DFT results

We ran HSE06 hybrid DFT on the Ga_As substitutional defect near the Al2O3/In0.5Ga0.5As(001) interface (cation-terminated In0.5Ga0.5As face) (site 2.6 Å inside In0.5Ga0.5As from interface 1, where the upper (001) face of In0.5Ga0.5As, terminated by cations, meets Al2O3, with 2 Ga and 2 In nearest neighbours) (remark: one site in one model; one charge is only metastable; includes a wider rearrangement of the stack; not converged with the cell's size; its depth differs with its charge; this method missed its lab check) and found that its thermodynamic charge transition level ε(+2/+1) referenced to the In0.5Ga0.5As valence band maximum is 0.59 eV, its thermodynamic transition level (+2/+1), energy below the conduction band edge of In0.5Ga0.5As is -0.07 eV, its thermodynamic charge-state transition energy (+2/+1) measured from the valence band top of amorphous Al2O3 is 2.97 eV, its trap level (+2/+1) below EC of a-Al2O3 is 2.47 eV, its thermodynamic charge transition level ε(+1/0) referenced to the In0.5Ga0.5As valence band maximum is -0.07 eV and its thermodynamic transition level (+1/0), energy below the conduction band edge of In0.5Ga0.5As is 0.59 eV.